Computed values

| crystal | case | functional | remark | bond length O-P [Å] | shortest hydrogen-bond length from H to its acceptor (accepted from O) [Å] | height above the adsorbate-free surface's top heavy atom [Å] |
|---|---|---|---|---|---|---|
| amorphous HfO2 with 6.7 OH groups/nm² | O atom (in C4H10O3P; bonded to P; accepting 2 H bonds from O) of reacted BuPO3H2 (split into C4H10O3P (on Hf) and H (on O)), coverage 0.42 per nm² | r2SCAN+rVV10 | one small patch, and a learned potential made the glass; other products may be lower | 1.52 | 1.60 | -0.4 |